Simulation summary

rev-vdW-DF2 gives an R-type MoSe2/WSe2 heterobilayer (MoSe2 on top) with AbA BcB stacking (sites lettered from the bottom, anions in capitals, strained to a common lattice, doped by two symmetric gates, carriers at 300 K, atoms held fixed, steps are vacuum above minus below, each extrapolated to the plane midway between the outermost atoms) (remark: the same calculation in r2SCAN+rVV10 missed its lab check) a step in electrostatic potential with 3×10¹³ free holes per cm² of -120.9 mV, a step in electrostatic potential with 1×10¹³ free holes per cm² of -102.9 mV, a step in electrostatic potential with 0.3×10¹³ free holes per cm² of -96.9 mV, a potential step ΔV at zero doping of -94.2 mV, a potential step at an electron density of 0.3×10¹³ cm⁻² of -102.6 mV and a potential step at an electron density of 1×10¹³ cm⁻² of -119.8 mV.